| Crystal | Space group | Case | Theory | Remark | Result |
|---|---|---|---|---|---|
| C40 NbSi2 | P6422 | (11-20) surface, 8.7 Å film | LDA | - | density of states within about 0.2 eV of the Fermi energy 0.354 states/eV per atom |
| CoIrSrSi₂ | I4̄m2 | (100) facet, thickness t = 4.0 Å | r2SCAN | - | density of states within about 0.2 eV of the Fermi energy 0.867 states/eV per atom |
| Mo₃W₂Nb | Cmmm | (010) facet, thickness t = 9.5 Å | PBEsol | - | density of states within about 0.2 eV of the Fermi energy 1.459 states/eV per atom |
| Pt₂RhB | Pmmn | (100) facet, thickness t = 6.9 Å | HSE12s | - | density of states within about 0.2 eV of the Fermi energy 0.528 states/eV per atom |
| BaCaSn | - | (001) film, about 10 Å thick, with Pd for the outermost Ba | rVV10 | - | density of states within about 0.2 eV of the Fermi energy 0.600 states/eV per atom |
| CoPdNi2 | R3m | (11-20) surface, 5.1 Å film | HSE06 | doubtful: the run may have ended in a false, metastable or unconverged electronic or spin state | density of states within about 0.2 eV of the Fermi energy 0.173 states/eV per atom; spin polarisation in the vicinity of the Fermi level 14.56 %; largest local magnetic moment (spin contribution) 2.163 Bohr magnetons |
| PdZrSb | Pnma | (001) facet, thickness t = 7.9 Å | r2SCAN | - | density of states within about 0.2 eV of the Fermi energy 0.692 states/eV per atom |
| Pd₈Nb | - | slab cut parallel to the (100) plane, t_film ≈ 8 Å, surface ∥ parent {110}_cubic, outermost Pd → Pt | PBEsol | - | density of states within about 0.2 eV of the Fermi energy 1.289 states/eV per atom |
| Co₄Fe₃ | - | slab cut parallel to the (001) plane, t_film ≈ 10 Å, surface ∥ parent {100}_cubic, outermost Co → Pd | WC | - | density of states within about 0.2 eV of the Fermi energy 0.701 states/eV per atom; spin polarisation in the vicinity of the Fermi level -58.08 %; largest local magnetic moment (spin contribution) 2.941 Bohr magnetons |
| Zr₂HfC₃ | P3̄m1 | (101̄0) facet, thickness t = 14.2 Å | HSE06 | - | density of states within about 0.2 eV of the Fermi energy 0.271 states/eV per atom |
| V₂CGe MAX phase | - | - | PBEsol | - | density of states within about 0.2 eV of the Fermi energy 0.657 states/eV per atom |
| PdTeI | P4₂/mmc | (001) facet, thickness t = 5.6 Å | PBEsol | - | density of states within about 0.2 eV of the Fermi energy 0.648 states/eV per atom |
| Au₂InSb | R3̄m | - | HSE06 | - | density of states within about 0.2 eV of the Fermi energy 0.389 states/eV per atom; Fermi velocity averaged over the Fermi surface 12.28 10⁵ m/s |
| SnY₅S₄ | I4/m | (001) facet, thickness t = 11.2 Å | HSE06 | - | density of states within about 0.2 eV of the Fermi energy 0.261 states/eV per atom |
| L10 CoNi | P4/mmm | (110) surface, 3.4 Å film | r²SCAN+SOC | - | density of states within about 0.2 eV of the Fermi energy 0.876 states/eV per atom; largest local magnetic moment (spin contribution) 2.031 Bohr magnetons; maximum absolute local orbital moment 0.079 Bohr magnetons |
| Al₃Dy | Pm3̄m | - | mBEEF | - | density of states within about 0.2 eV of the Fermi energy 1.674 states/eV per atom; Fermi velocity averaged over the Fermi surface 1.747 10⁵ m/s; spin polarisation in the vicinity of the Fermi level -82.80 %; largest local magnetic moment (spin contribution) 4.371 Bohr magnetons |
| PdRhScMg | F4̄3m | - | HSE06 | - | density of states within about 0.2 eV of the Fermi energy 0.421 states/eV per atom; Fermi velocity averaged over the Fermi surface 4.732 10⁵ m/s |
| CaMg4Pd2 | P42/mnm | (001) surface, 8.8 Å film | r2SCAN | doubtful | density of states within about 0.2 eV of the Fermi energy 0.548 states/eV per atom |
| rock-salt InAs | Fm-3m | (110) surface, 8.0 Å film | PBEsol | - | density of states within about 0.2 eV of the Fermi energy 0.416 states/eV per atom |
| Cd₂Sr | Imma | (110) facet, thickness t = 4.3 Å | HSE06 | doubtful | density of states within about 0.2 eV of the Fermi energy 0.421 states/eV per atom |
| La3Mn2N5 | Immm | (010) surface, 7.5 Å film | HSE06 | not the ground state | density of states within about 0.2 eV of the Fermi energy 0.117 states/eV per atom; spin polarisation in the vicinity of the Fermi level 11.53 %; largest local magnetic moment (spin contribution) 3.042 Bohr magnetons |
| SnTiZr | P4/nmm | (100) facet, thickness t = 9.9 Å | v2-sregTM | - | density of states within about 0.2 eV of the Fermi energy 1.345 states/eV per atom |
| LaSc2Ga4 | Immm | (001) surface, 8.8 Å film | r²SCAN+SOC | - | density of states within about 0.2 eV of the Fermi energy 0.458 states/eV per atom |
| Ni₂FeMn₃ | P4/mmm | (110) facet, thickness t = 8.1 Å | PBEsol | doubtful | density of states within about 0.2 eV of the Fermi energy 0.815 states/eV per atom; spin polarisation in the vicinity of the Fermi level 7.69 %; largest local magnetic moment (spin contribution) 3.695 Bohr magnetons |